crystal; system; method; remark; etch product desorption energy [eV]
fluorine-passivated wurtzite ZnO(10-10) with 11.9 fluorine atoms per nm²; reaction Zn(C2H5)2* → Zn vacancy + Zn(C2H5)2(g) at a top Zn atom (originally bonded to 4 F and 1 O), surface unit cell of 1.34 nm²; ωB97M-V//r2SCAN+rVV10; "not checked against measurements; a state may be metastable; the surface is metastable, as it has a lower form"; 1.29